First-principles data

| Compound | Space group | System | Theory | Remark | Result |
|---|---|---|---|---|---|
| Ru3Ir2ZnSi4 | P4/mmm | H_i defect | r²SCAN | - | total magnetic moment of the cell with one extra H atom relative to the pristine cell 0.00 μB |
| NaZn13-type LaCu13 | - | H_i defect | r²SCAN | - | total magnetic moment of the cell with one extra H atom relative to the pristine cell 0.00 μB |
| CaEr4Sb4Te | I4/mmm | H_i defect | r²SCAN | 4f moments left out | total magnetic moment of the cell with one extra H atom relative to the pristine cell 0.00 μB |
| La6Mg23 | Fm-3m | H_i defect | r²SCAN | - | total magnetic moment of the cell with one extra H atom relative to the pristine cell 0.49 μB |
| CoCuAl2 | P4/mmm | H_i defect | r²SCAN | - | total magnetic moment of the cell with one extra H atom relative to the pristine cell 0.08 μB |
| Lu2NiGe6 | C2/m | H_i defect | r²SCAN | - | total magnetic moment of the cell with one extra H atom relative to the pristine cell 0.00 μB |
| MgZnSiO4 | Imma | H_i defect | r²SCAN | - | total magnetic moment of the cell with one extra H atom relative to the pristine cell 0.96 μB |
| Pt4ZnSn7 | P-43m | interstitial H | BEEF-vdW | - | total magnetic moment of the cell with one extra H atom relative to the pristine cell 0.00 μB |
| Ni3Rh2 | Immm | H_i defect | r²SCAN | - | total magnetic moment of the cell with one extra H atom relative to the pristine cell -0.52 μB; decrease in total magnetic moment on adding one H atom 0.52 μB |
| YFeNi4 | Cmmm | H_i defect | r²SCAN | - | total magnetic moment of the cell with one extra H atom relative to the pristine cell 0.04 μB; decrease in total magnetic moment on adding one H atom -0.04 μB |
| CoNi3Si8 | I4/mmm | H_i defect | r²SCAN | - | total magnetic moment of the cell with one extra H atom relative to the pristine cell 0.00 μB |
| NbAlB4 | P6/mmm | H_i defect | r²SCAN | - | total magnetic moment of the cell with one extra H atom relative to the pristine cell 0.00 μB |
| CaSn2Sb2 | R-3m | interstitial H | r²SCAN | - | total magnetic moment of the cell with one extra H atom relative to the pristine cell 0.00 μB |
| TbYSb2 | P4/mmm | H_i defect | r2SCAN+rVV10 | 4f moments left out | total magnetic moment of the cell with one extra H atom relative to the pristine cell 0.00 μB |
| PtCuBe4 | F-43m | H_i defect | r²SCAN | - | total magnetic moment of the cell with one extra H atom relative to the pristine cell 0.00 μB |
| gamma′-Co3Al | - | H_i defect | r²SCAN | - | total magnetic moment of the cell with one extra H atom relative to the pristine cell -1.54 μB; decrease in total magnetic moment on adding one H atom 1.54 μB |